DFT results

According to PBEsol, rhombohedral Mg<sub>2</sub>SnSiO<sub>6</sub> (R3) ([0001] axis strained uniaxially by -3%) has an energy relative to the unstrained structure of 7.034 meV per atom and a uniaxial stress (+ tensile, − compressive) of -7.177 GPa.
At the LDA level, TaPbSe2 (P-6m2) (-3% uniaxial strain along [11-20], other dimensions held) (remark: doubtful) shows an energy relative to the unstrained structure of 10.10 meV per atom.
At the PET-OMat-S+D3(BJ) (machine-learned potential) level, CsAuBr2Cl (Cm) (+2% biaxial strain in the (100) plane) shows an energy relative to the unstrained structure of 2.016 meV per atom and a mean in-plane normal stress in the tension-positive convention of 0.480 GPa.
At the EAM (force field) level, monoclinic CoPt<sub>2</sub>Ni<sub>3</sub> (Cm) (+1.6% biaxial strain parallel to (100)) shows an energy relative to the unstrained structure of 2.739 meV per atom and a mean in-plane normal stress in the tension-positive convention of 2.177 GPa.
At the r²SCAN+rVV10 level, ZrPdS4 (P2/m) (-1.2% biaxial strain in the (100) plane) shows an energy relative to the unstrained structure of 2.675 meV per atom and a mean in-plane normal stress in the tension-positive convention of -1.749 GPa.
According to PBE, an isolated sheet of ordered InSe<sub>0.5</sub>S<sub>0.5</sub> (uniaxially strained by +2.4% along a shortest lattice vector) has an energy relative to the unstrained structure of 2.522 meV per atom and a σ<sub>2D</sub> (uniaxial, tensile positive) of 1.128 N/m.
At the PBEsol level, SiGe (Pmna) (-3% biaxial strain in the (001) plane, other dimensions held) shows an energy relative to the unstrained structure of 24.93 meV per atom and a mean in-plane normal stress in the tension-positive convention of -6.604 GPa.
At the CHGNet 0.3.0 (machine-learned potential) level, monoclinic IrPt<sub>3</sub>Si<sub>4</sub> (Pm) (+1.5% shear, axes [001] and [010]) shows an energy relative to the unstrained structure of -3.020 meV per atom and a shear stress τ of -0.014 GPa.
At the PET-OMat-S (machine-learned potential) level, hexagonal HfMo<sub>2</sub>N<sub>3</sub> (P-6m2) (+3% biaxial strain parallel to (10-10)) shows an energy relative to the unstrained structure of 35.98 meV per atom and a mean in-plane normal stress in the tension-positive convention of 17.65 GPa.
According to PET-OMAD-S (machine-learned potential), orthorhombic Sc<sub>2</sub>PtCdZn<sub>2</sub> (Amm2) (+3.6% shear, axes [100] and [010]) has an energy relative to the unstrained structure of 3.407 meV per atom and a shear stress τ of 1.790 GPa.
According to PET-OMat-S (machine-learned potential), an isolated sheet of W<sub>2</sub>MoS<sub>4</sub>Se<sub>2</sub> (in-plane ε<sub>xx</sub> = ε<sub>yy</sub> = +3%) has an energy relative to the unstrained structure of 24.57 meV per atom and a mean normal membrane stress (tension positive) of 4.152 N/m.
At the MEAM (force field) level, rhombohedral Si<sub>7</sub>C<sub>3</sub> (R3m) ((0001) biaxial strain, ε<sub>∥</sub> = +1.5%, ε<sub>⊥</sub> = 0) shows an energy relative to the unstrained structure of 5.637 meV per atom and a mean in-plane normal stress in the tension-positive convention of 4.243 GPa.
At the PET-OMAD-S (machine-learned potential) level, fluorite-type CoSi2 (Fm-3m) (+1% uniaxial strain along [111], other dimensions held) shows an energy relative to the unstrained structure of 1.232 meV per atom and a uniaxial stress (+ tensile, − compressive) of 3.224 GPa.
At the PET-OMAD-S (machine-learned potential) level, monoclinic TaNbSb<sub>2</sub>O<sub>10</sub> (Pm) ((100) biaxial strain, ε<sub>∥</sub> = +1.5%, ε<sub>⊥</sub> = 0) shows an energy relative to the unstrained structure of 8.391 meV per atom and a mean in-plane normal stress in the tension-positive convention of 6.375 GPa.
At the MACE-MPA-0 (machine-learned potential) level, orthorhombic MnFePt<sub>2</sub> (Pmmm) (uniaxially strained by +1.6% along [010], zero transverse strain) shows an energy relative to the unstrained structure of 1.869 meV per atom and a uniaxial stress (+ tensile, − compressive) of 2.540 GPa.
At the PET-OMat-S (machine-learned potential) level, Ruddlesden-Popper Ba2SnO4 (I4/mmm) (+3% biaxial strain in the (001) plane, other dimensions held) shows an energy relative to the unstrained structure of 19.05 meV per atom and a mean in-plane normal stress in the tension-positive convention of 5.448 GPa.
At the PBEsol level, monoclinic Cu<sub>2</sub>ZnSnSSe<sub>3</sub> (Cm) ((001) biaxial strain, ε<sub>∥</sub> = +3%, ε<sub>⊥</sub> = 0) shows an energy relative to the unstrained structure of 16.41 meV per atom and a mean in-plane normal stress in the tension-positive convention of 3.883 GPa.
At the PET-OMat-S (machine-learned potential) level, monoclinic Ga<sub>3</sub>Al<sub>5</sub>N<sub>3</sub>As<sub>5</sub> (Cm) ((100) biaxial strain, ε<sub>∥</sub> = +1.5%, ε<sub>⊥</sub> = 0) shows an energy relative to the unstrained structure of 4.393 meV per atom and a mean in-plane normal stress in the tension-positive convention of 2.401 GPa.
At the MACE-MPA-0 (machine-learned potential) level, orthorhombic Hf<sub>2</sub>NbTi<sub>5</sub>Si<sub>8</sub> (Pmm2) ((010) biaxial strain, ε<sub>∥</sub> = +2.4%, ε<sub>⊥</sub> = 0) shows an energy relative to the unstrained structure of 13.32 meV per atom and a mean in-plane normal stress in the tension-positive convention of 5.464 GPa.
At the LDA level, monoclinic ordered Sn<sub>0.25</sub>Ge<sub>0.75</sub>S (C2/m) ((001) biaxial strain, ε<sub>∥</sub> = -3%, ε<sub>⊥</sub> = 0) shows an energy relative to the unstrained structure of 22.24 meV per atom and a mean in-plane normal stress in the tension-positive convention of -5.987 GPa.
According to PET-OMat-S (machine-learned potential), tetragonal Fe<sub>2</sub>PtNi<sub>5</sub> (P4/mmm) ([001] axis strained uniaxially by +1%) has an energy relative to the unstrained structure of 0.531 meV per atom and a uniaxial stress (+ tensile, − compressive) of 1.485 GPa.
According to PBEsol, tetragonal Sr<sub>2</sub>TiSnO<sub>6</sub> (I4/m) ([100] axis strained uniaxially by +0.8%) has an energy relative to the unstrained structure of 0.554 meV per atom and a uniaxial stress (+ tensile, − compressive) of 1.787 GPa.
According to PET-OMat-S+D3(BJ) (machine-learned potential), GeSiO4 (Cmmm) (+1% biaxial strain in the (001) plane) has an energy relative to the unstrained structure of 2.199 meV per atom and a mean in-plane normal stress in the tension-positive convention of 3.924 GPa.
According to SevenNet-0+D3(BJ) (machine-learned potential), orthorhombic Ba<sub>2</sub>InSbSe<sub>5</sub> (Cmc2<sub>1</sub>) ([001] axis strained uniaxially by +1.5%) has an energy relative to the unstrained structure of 0.551 meV per atom and a uniaxial stress (+ tensile, − compressive) of 0.389 GPa.